Computed values

Crystal; Space group; System; Functional; Remark; Energy of formation [eV]
tetragonal Hf5Fe2Au; I4/mcm; neutral Fe_Au center, pure-element reservoirs, 32-atom supercell; LDA; doubtful: it includes the strain energy of another functional's geometry; 1.65
trigonal Ta3Nb2Mo2P7; P3m1; neutral V_Mo center (site 1 of 2), pure-element reservoirs, 42-atom supercell; vdW-DF3-opt1; doubtful: it includes the strain energy of another functional's geometry; 3.16
orthorhombic CaLa3Te4; Cmmm; neutral Ca_i center, pure-element reservoirs, 32-atom supercell; r2SCAN; -; 2.93
cubic Nb6WAl; Pm-3; neutral V_W center, pure-element reservoirs, 32-atom supercell; HSE06; doubtful: it includes the strain energy of another functional's geometry; 3.08
orthorhombic dihafnium nitride; Pnnm; neutral N_i center, 24-site supercell, μ_N at the N-rich limit; HSE06; doubtful: it includes the strain energy of another functional's geometry; -3.01
tetragonal Ti2Ni2Ga; P4/mbm; neutral V_Ni center, pure-element reservoirs, 30-atom supercell; HSE06; doubtful: it includes the strain energy of another functional's geometry; 1.07
rhombohedral YZrPSe; R3m; neutral Se_i center, pure-element reservoirs, 28-atom supercell; r2SCAN; -; 2.45
Mg4Ta3MnN8; R-3m; neutral Mg vacancy (site 2 of 2), 32-atom cell, from the pure elements; r2SCAN; -; 2.00
tetragonal V2Al; I4/mmm; neutral antisite vanadium on the aluminum sublattice, 27-site supercell, μ_Al at the Al-rich limit; PBEsol; -; 1.00
orthorhombic K4Ag2SbBi; Amm2; neutral V_Sb center, pure-element reservoirs, 32-atom supercell; r2SCAN; doubtful; 3.10
HfZr2TiN4; P3m1; neutral Hf-on-Ti antisite, 32-atom cell, from the pure elements; r2SCAN; doubtful; -0.38
monoclinic Au4In2Sb; P2_1/m; neutral In_Sb center, pure-element reservoirs, 28-atom supercell; SevenNet-l3i5 (machine-learned potential); -; -0.24
orthorhombic InGaNAs; Pmm2; neutral V_N center, pure-element reservoirs, 32-atom supercell; r2SCAN; -; 0.63
Mn2FeGe3; Cmmm; neutral Ge-on-Fe antisite, 36-atom cell, from the pure elements; r2SCAN+rVV10; -; 2.27
TiW7; Im-3m; neutral W vacancy (next to 8 W), 32-atom cell, W-rich; optB88-vdW; doubtful: it includes the strain energy of another functional's geometry; 4.16
RuCo3Ge3Si; R3; neutral Ge-on-Ru antisite, 32-atom cell, from the pure elements; r2SCAN; doubtful: it includes the strain energy of another functional's geometry; 4.02
monoclinic Pt4S5Te3; Pm; neutral V_Pt center (site 1 of 4), pure-element reservoirs, 24-atom supercell; rev-vdW-DF2; doubtful: it includes the strain energy of another functional's geometry; 2.47
rhombohedral Au2GeSb; R-3m; neutral V_Au center, pure-element reservoirs, 28-atom supercell; r2SCAN+rVV10; -; 0.52
Pb6Se5Te; C2/m; neutral Pb vacancy (site 1 of 2), 36-atom cell, from the pure elements; r2SCAN; doubtful; 2.22
hexagonal Ta4VN5; P-6m2; neutral v_V center, pure-element reservoirs, 40-atom supercell; r2SCAN; -; 3.97
tetragonal Sr2ScIr4Ge3; P-4m2; neutral Ir_i center, pure-element reservoirs, 30-atom supercell; rMS-RPBEl; doubtful: it includes the strain energy of another functional's geometry; 1.91
monoclinic Ga4P2AsSb; Pm; neutral Ga_P center (site 1 of 2), pure-element reservoirs, 32-atom supercell; r2SCAN+D4; doubtful: it includes the strain energy of another functional's geometry; 1.88
Cs3As; P63cm; neutral As vacancy, 24-atom cell, Cs-rich; PBEsol; -; 0.88
α-potassium tetrabromozincate; -; neutral V_K center (site 1 of 2), pure-element reservoirs, 28-atom supercell; r2SCAN; -; 5.15